Relaxed structures from a DFT study of Rh on Sn's site in SnO2 (P42/mnm)

They can include metastable forms and reference structures, such as a clean host or a free molecule. Learned potentials proposed many of the starting structures, and made any amorphous part.

A periodic cell (O80RhSn39, charge +1, net moment 2 μB), relaxed in HSE06:
120
Lattice="9.5191 -4.7596 -6.4013 -4.7596 -9.5191 6.4013 -9.5191 4.7596 -6.4013" pbc="T T T"
O 0.884 -0.883 -11.29
O 1.436 -3.275 -9.617
O -1.448 -1.452 -9.607
Sn 0 0 -9.605
O -3.27 1.438 -9.617
O -3.845 -5.699 -7.993
O -0.93 -3.847 -7.999
O 3.837 -3.835 -8.01
Sn -2.379 -2.381 -7.997
Sn 2.374 -2.38 -8.003
O -3.831 -0.922 -8.003
O 0.918 -0.92 -8.009
O -5.67 0.925 -8.006
O -3.384 -8.142 -6.401
O -1.493 -6.254 -6.401
O 3.301 -6.217 -6.401
Sn -4.763 -4.754 -6.401
Sn -0.007 -4.768 -6.401
Sn 4.75 -4.754 -6.401
O -3.302 -3.304 -6.401
O 1.453 -3.304 -6.401
O 6.211 -3.298 -6.401
O -6.217 -1.457 -6.401
O -1.454 -1.46 -6.401
Sn -4.754 -0.002 -6.401
Sn 0 0 -6.401
O -8.055 1.452 -6.401
O -3.295 1.458 -6.401
O -5.644 -8.636 -4.889
O -0.941 -8.606 -4.811
O 3.847 -8.595 -4.802
Sn -7.147 -7.132 -4.813
Sn -2.39 -7.149 -4.79
Sn 2.38 -7.139 -4.8
Sn 7.149 -7.13 -4.79
O -3.845 -5.699 -4.809
O 0.913 -5.683 -4.802
O 5.7 -5.672 -4.811
O -5.679 -3.84 -4.797
O -0.93 -3.847 -4.804
O 3.837 -3.835 -4.793
Sn -7.14 -2.38 -4.8
Sn -2.379 -2.381 -4.805
Sn 2.374 -2.38 -4.799
O -8.6 -0.919 -4.797
O -3.831 -0.922 -4.799
O 0.918 -0.92 -4.793
O -5.67 0.925 -4.797
Sn -7.132 2.373 -4.813
O -1.49 -10.957 -3.215
Sn -0.008 -9.515 -3.202
Sn 4.764 -9.52 -3.199
O -3.312 -8.067 -3.205
O 1.455 -8.061 -3.203
O 6.225 -8.059 -3.199
O -6.196 -6.244 -3.216
O -1.466 -6.219 -3.199
O 3.304 -6.218 -3.203
Sn -9.527 -4.755 -3.199
Sn -4.755 -4.76 -3.202
Sn -0.005 -4.759 -3.199
Sn 4.767 -4.764 -3.202
O -8.064 -3.302 -3.198
O -3.294 -3.3 -3.202
O 1.436 -3.275 -3.186
O -10.985 -1.46 -3.202
O -6.215 -1.458 -3.198
O -1.448 -1.452 -3.196
Sn -9.524 0.001 -3.202
Sn -4.752 -0.004 -3.199
Sn 0 0 -3.198
O -3.27 1.438 -3.186
Sn 2.372 -11.892 -1.588
O 0.91 -10.444 -1.604
O -5.679 -8.599 -1.608
O -0.929 -8.597 -1.602
O 3.84 -8.6 -1.604
Sn -7.134 -7.14 -1.602
Sn -2.381 -7.138 -1.596
Sn 2.38 -7.139 -1.601
O -8.597 -5.684 -1.608
O -3.83 -5.672 -1.597
O 0.919 -5.679 -1.604
O -10.46 -3.847 -1.59
O -5.673 -3.836 -1.6
O -0.915 -3.82 -1.592
Sn -11.909 -2.39 -1.611
Sn -7.14 -2.38 -1.601
Sn -2.37 -2.37 -1.611
Sn 2.387 -2.387 -1.588
O -8.607 -0.924 -1.6
O -3.819 -0.913 -1.59
O 0.884 -0.883 -1.512
O -1.465 -10.977 0
O 3.295 -10.971 0
Sn -0.006 -9.517 0
O -3.306 -8.06 0
O 1.457 -8.062 0
O -10.971 -6.221 0
O -6.213 -6.215 0
O -1.458 -6.215 0
Sn -9.51 -4.765 0
Sn -4.753 -4.751 0
Sn 0.003 -4.765 0
O -8.061 -3.302 0
O -3.267 -3.265 0
O -1.375 -1.377 0
Rh 0 0 0
O 0.91 -10.444 1.605
O -5.679 -8.599 1.608
O -0.929 -8.597 1.602
Sn -7.134 -7.14 1.602
Sn -2.381 -7.138 1.596
O -8.597 -5.684 1.608
O -3.83 -5.672 1.598
O -0.915 -3.82 1.592
O -1.49 -10.957 3.215
O -3.312 -8.067 3.206
O -6.196 -6.244 3.215
O -5.644 -8.636 4.889

A periodic cell (O80RhSn39, net moment 1 μB), relaxed in HSE06:
120
Lattice="9.5191 -4.7596 -6.4013 -4.7596 -9.5191 6.4013 -9.5191 4.7596 -6.4013" pbc="T T T"
O 0.899 -0.9 -11.247
O 1.44 -3.291 -9.609
O -1.456 -1.455 -9.594
Sn 0.001 0 -9.622
O -3.283 1.449 -9.607
O -3.84 -5.69 -7.998
O -0.934 -3.848 -7.998
O 3.832 -3.837 -8.006
Sn -2.387 -2.378 -8
Sn 2.369 -2.381 -8.003
O -3.844 -0.918 -8
O 0.918 -0.921 -8.008
O -5.685 0.933 -8.007
O -3.364 -8.126 -6.402
O -1.486 -6.254 -6.402
O 3.302 -6.216 -6.402
Sn -4.763 -4.759 -6.402
Sn -0.015 -4.773 -6.402
Sn 4.756 -4.753 -6.402
O -3.306 -3.303 -6.402
O 1.447 -3.307 -6.402
O 6.207 -3.294 -6.402
O -6.223 -1.452 -6.402
O -1.461 -1.459 -6.402
Sn -4.768 0.014 -6.402
Sn 0 0 -6.402
O -8.054 1.446 -6.402
O -3.296 1.462 -6.402
O -5.657 -8.619 -4.847
O -0.929 -8.609 -4.805
O 3.847 -8.594 -4.805
Sn -7.122 -7.154 -4.81
Sn -2.402 -7.168 -4.8
Sn 2.38 -7.14 -4.802
Sn 7.163 -7.112 -4.8
O -3.84 -5.69 -4.806
O 0.914 -5.685 -4.804
O 5.69 -5.67 -4.805
O -5.675 -3.834 -4.798
O -0.934 -3.848 -4.806
O 3.832 -3.837 -4.798
Sn -7.139 -2.38 -4.801
Sn -2.387 -2.378 -4.804
Sn 2.369 -2.381 -4.801
O -8.603 -0.926 -4.798
O -3.844 -0.918 -4.805
O 0.918 -0.921 -4.796
O -5.685 0.933 -4.798
Sn -7.156 2.394 -4.81
O -1.475 -10.969 -3.206
Sn 0.001 -9.525 -3.2
Sn 4.77 -9.517 -3.203
O -3.303 -8.064 -3.192
O 1.46 -8.064 -3.204
O 6.224 -8.054 -3.208
O -6.199 -6.229 -3.208
O -1.463 -6.225 -3.208
O 3.301 -6.215 -3.204
Sn -9.518 -4.766 -3.203
Sn -4.749 -4.757 -3.201
Sn -0.009 -4.762 -3.203
Sn 4.76 -4.754 -3.2
O -8.059 -3.305 -3.2
O -3.295 -3.295 -3.196
O 1.44 -3.29 -3.196
O -10.982 -1.465 -3.196
O -6.219 -1.455 -3.2
O -1.456 -1.455 -3.211
Sn -9.528 -0.003 -3.201
Sn -4.76 0.006 -3.203
Sn 0 0 -3.182
O -3.284 1.45 -3.198
Sn 2.397 -11.914 -1.593
O 0.927 -10.452 -1.606
O -5.676 -8.599 -1.607
O -0.915 -8.602 -1.598
O 3.844 -8.594 -1.605
Sn -7.128 -7.139 -1.602
Sn -2.372 -7.141 -1.599
Sn 2.38 -7.14 -1.602
O -8.59 -5.683 -1.605
O -3.824 -5.672 -1.597
O 0.916 -5.686 -1.605
O -10.448 -3.849 -1.598
O -5.673 -3.834 -1.599
O -0.919 -3.829 -1.597
Sn -11.922 -2.408 -1.603
Sn -7.139 -2.38 -1.601
Sn -2.356 -2.352 -1.603
Sn 2.363 -2.365 -1.593
O -8.605 -0.926 -1.599
O -3.83 -0.911 -1.598
O 0.899 -0.9 -1.557
O -1.462 -10.982 -0.001
O 3.295 -10.965 -0.001
Sn 0.009 -9.534 -0.001
O -3.298 -8.061 -0.001
O 1.464 -8.067 -0.001
O -10.966 -6.226 -0.001
O -6.206 -6.213 -0.001
O -1.453 -6.217 -0.001
Sn -9.515 -4.767 -0.001
Sn 0.004 -4.76 -0.001
Sn -4.743 -4.747 -0.001
O -8.061 -3.303 -0.001
O -3.272 -3.266 -0.001
O -1.394 -1.394 -0.001
Rh 0 0 -0.001
O 0.926 -10.453 1.604
O -5.676 -8.599 1.605
O -0.915 -8.602 1.596
Sn -7.128 -7.139 1.6
Sn -2.372 -7.141 1.597
O -8.59 -5.683 1.603
O -3.824 -5.672 1.595
O -0.919 -3.83 1.595
O -1.476 -10.969 3.204
O -3.303 -8.064 3.191
O -6.199 -6.229 3.205
O -5.658 -8.619 4.844

A periodic cell (O80RhSn39, charge -1), relaxed in HSE06:
120
Lattice="9.5191 -4.7596 -6.4013 -4.7596 -9.5191 6.4013 -9.5191 4.7596 -6.4013" pbc="T T T"
O 0.911 -0.914 -11.213
O 1.448 -3.304 -9.602
O -1.464 -1.457 -9.59
Sn 0 0 -9.635
O -3.298 1.459 -9.599
O -3.833 -5.674 -8.005
O -0.931 -3.841 -8
O 3.827 -3.837 -8.001
Sn -2.39 -2.376 -8.005
Sn 2.368 -2.38 -8.004
O -3.852 -0.915 -7.997
O 0.917 -0.921 -8.005
O -5.696 0.937 -8.007
O -3.311 -8.076 -6.402
O -1.461 -6.232 -6.402
O 3.301 -6.216 -6.402
Sn -4.759 -4.765 -6.402
Sn -0.015 -4.768 -6.402
Sn 4.763 -4.754 -6.402
O -3.307 -3.299 -6.402
O 1.446 -3.305 -6.402
O 6.202 -3.289 -6.402
O -1.466 -1.457 -6.402
O -6.226 -1.449 -6.402
Sn -4.777 0.023 -6.402
Sn 0 0 -6.402
O -8.052 1.439 -6.402
O -3.298 1.462 -6.402
O -5.669 -8.605 -4.811
O -0.911 -8.606 -4.797
O 3.839 -8.597 -4.804
Sn -7.105 -7.169 -4.808
Sn -2.405 -7.173 -4.814
Sn 2.38 -7.14 -4.802
Sn 7.165 -7.106 -4.814
O -3.833 -5.674 -4.799
O 0.921 -5.682 -4.804
O 5.671 -5.673 -4.796
O -5.674 -3.829 -4.8
O -0.931 -3.841 -4.805
O 3.827 -3.837 -4.803
Sn -7.139 -2.38 -4.802
Sn -2.39 -2.376 -4.8
Sn 2.368 -2.38 -4.801
O -8.604 -0.931 -4.8
O -3.852 -0.915 -4.807
O 0.917 -0.921 -4.799
O -5.696 0.937 -4.798
Sn -7.172 2.409 -4.808
O -1.46 -10.979 -3.198
Sn 0.008 -9.533 -3.198
Sn 4.77 -9.514 -3.204
O -3.294 -8.062 -3.189
O 1.463 -8.066 -3.202
O 6.22 -8.05 -3.214
O -6.207 -6.215 -3.201
O -1.459 -6.229 -3.214
O 3.297 -6.213 -3.202
Sn -9.511 -4.773 -3.205
Sn -4.749 -4.755 -3.199
Sn -0.01 -4.765 -3.204
Sn 4.752 -4.747 -3.198
O -8.056 -3.306 -3.201
O -3.3 -3.291 -3.189
O 1.448 -3.304 -3.203
O -10.978 -1.469 -3.189
O -6.222 -1.454 -3.201
O -1.464 -1.457 -3.215
Sn -9.529 -0.005 -3.199
Sn -4.767 0.013 -3.205
Sn 0 0 -3.17
O -3.298 1.459 -3.205
Sn 2.414 -11.928 -1.595
O 0.938 -10.457 -1.605
O -5.676 -8.598 -1.604
O -0.906 -8.604 -1.596
O 3.846 -8.588 -1.603
Sn -7.127 -7.14 -1.602
Sn -2.368 -7.144 -1.603
Sn 2.38 -7.14 -1.601
O -8.585 -5.683 -1.6
O -3.827 -5.679 -1.599
O 0.915 -5.691 -1.603
O -10.43 -3.847 -1.607
O -5.68 -3.837 -1.599
O -0.926 -3.846 -1.604
Sn -11.924 -2.414 -1.589
Sn -7.139 -2.38 -1.601
Sn 2.347 -2.351 -1.595
Sn -2.354 -2.346 -1.589
O -8.598 -0.923 -1.599
O -3.848 -0.913 -1.607
O 0.91 -0.914 -1.592
O -1.46 -10.982 -0.001
O 3.293 -10.958 -0.001
Sn 0.019 -9.543 -0.001
O -3.293 -8.062 -0.001
O 1.467 -8.07 -0.001
O -10.961 -6.231 -0.001
O -6.205 -6.215 -0.001
O -1.452 -6.22 -0.001
Sn -9.521 -4.766 -0.001
Sn -4.744 -4.752 -0.001
Sn 0 -4.755 -0.001
O -8.06 -3.303 -0.001
O -3.297 -3.287 -0.001
O -1.447 -1.444 -0.001
Rh 0 0 -0.001
O 0.938 -10.457 1.603
O -5.676 -8.598 1.602
O -0.906 -8.604 1.594
Sn -7.127 -7.14 1.6
Sn -2.368 -7.144 1.601
O -8.585 -5.683 1.598
O -3.827 -5.679 1.597
O -0.926 -3.846 1.602
O -1.461 -10.979 3.196
O -3.294 -8.062 3.187
O -6.207 -6.215 3.199
O -5.669 -8.606 4.809
